CsVHP₃O₁₀ (#15) / r2SCAN+U / B/G ratio: 1.60 / P-wave velocity V_P: 5.62 km s⁻¹ / sound velocity v_T (shear mode): 3.28 km s⁻¹ / Debye-averaged speed of sound: 3.64 km s⁻¹ / T_D: 449 K / κ_ph,min: 1.2 W/m·K
NaPmCr2O8 (I-4m2) / r²SCAN / average QTAIM charge of Na: 0.91 e / average QTAIM charge of Pm: 2.31 e / average QTAIM charge of Cr: 2.20 e / average QTAIM charge of O: -0.95 e
RhPdPtSb (P4/nmm) / r²SCAN / free-carrier plasma energy without interband screening: 4.50 eV / minimum Drude plasma frequency over polarization directions: 4.01 eV / position of the lowest plasmon resonance: 7.55 eV / −ε′/ε″ (633 nm): 0.22 / solar-weighted absorptance of an optically thick sample: 39 % / luminous transmittance T_lum for a 10 nm thin film: 25 %
zincblende BAs / r²SCAN / conduction-band effective mass: 0.30 m0
MnCo₄Ni₄ (#139) / r²SCAN / average volume per atom: 10.9 Å³ per atom
LaPtGe2 (Immm) / r²SCAN / average interband ε₂ between 800 and 2500 nm: 24
Rb₄P₃ (#63) / r2SCAN+rVV10 / energy above the convex hull: 1 meV/atom / cohesive energy (E_coh): 2.50 eV atom⁻¹ / density ρ: 3.15 g/cc
Li₈P₂S (#71) / r²SCAN / average volume per atom: 13.9 Å³ per atom